DFT results

Q: What does HSE06 ΔSCF on r²SCAN+rVV10 geometries give for a surface Hf atom (bonded to 5 O and F, and to O of the adsorbate; 3.3 Å below the adsorbate-free surface's top heavy atom) beside intact adsorbed hexafluoroacetylacetone (enol) on F/a-HfO₂ at 6.7 F atoms nm⁻² (surface concentration Γ = 0.84 nm⁻²) (remark: its lab check passed, but had no case like this; one small patch, and a learned potential made the glass; the surface is metastable, as it has a lower form; a bond of the surface opens; less sure for a transition metal in a compound)?
A: The ΔE_B(Hf 4f7/2) relative to the substrate line is 0.54 eV.